NaLiTlMgSbSe4 in R3m, #160, (11-20) surface | r²SCAN (remark: perhaps lowered by a distortion) | γ_surf: 0.36 J/m^2
SmPt4In in F-43m, #216, (3 3 1) surface | r²SCAN | γ_surf: 1.43 J/m^2
SnNb8O21 in P2/c, #13, (1 0 0) surface | r²SCAN | γ_surf: 0.45 J/m^2
hafnium diantimonide in I4/mcm, #140, (1 1 2) surface | r2SCAN+rVV10 | γ_surf: 1.14 J/m^2
Y2SnSb in R-3m, #166, (10-14) surface | r²SCAN | γ_surf: 0.66 J/m^2
OsBe4Ge in F-43m, #216, (1 1 1) surface | r²SCAN | γ_surf: 1.49 J/m^2
HfTa2C3 in Immm, #71, (0 1 0) surface | r²SCAN | γ_surf: 1.79 J/m^2
Sc2CO in I4_1/amd, #141, (0 0 1) surface | r²SCAN | γ_surf: 1.31 J/m^2
LaZr3N5 in Cmcm, #63, (1 3 1) surface | r²SCAN | γ_surf: 1.39 J/m^2
YPt12Zn3 in Im-3m, #229, (3 2 1) surface | r²SCAN | γ_surf: 1.84 J/m^2
Ca2Pb2MgSnTe6 in C2/m, #12, (1 3 1) surface | r2SCAN+rVV10 | γ_surf: 0.36 J/m^2
iridium diboride in Pmmn, #59, (1 1 0) surface | r²SCAN | γ_surf: 1.02 J/m^2
Mg6TiO8 in C2, #5, (1 0 1) surface | r²SCAN | γ_surf: 1.85 J/m^2
CaBi4Si3O13 in P6_3, #173, (11-21) surface | r²SCAN | γ_surf: 0.83 J/m^2
In2Cr3O12 in R-3, #148, (10-14) surface, non-spin-polarized | r²SCAN | γ_surf: 0.49 J/m^2
LaY3Hf2Ta2N10 in P1, #1, (0 1 0) surface | r²SCAN (remark: perhaps lowered by a distortion) | γ_surf: 1.76 J/m^2